DFT results

Within r²SCAN, MgZr3N4 (space group Pm-3m) (wavelength: 633, thickness: 10) is found to have a least plasma energy over polarisations of 6.32 eV, a ratio of the second-greatest to the greatest of the three principal plasma energies of 1, a width of the clear window above the lowest plasmon of 0.82 eV, a reflectance at 633 nm of 48 %, a plasmonic quality −ε1/ε2 at 633 nm of 0.68 and a lightness L* of 71. Sn2YLuBaSe (space group Pmmn) (wavelength: 633, thickness: 10) was studied in r2SCAN+rVV10, where its least plasma energy over polarisations equals 1.30 eV, its ratio of the second-greatest to the greatest of the three principal plasma energies equals 0.45, its reflectance at 633 nm equals 36 %, its plasmonic quality −ε1/ε2 at 633 nm equals 0.00, its lightness L* equals 69 and its redness a* equals -3.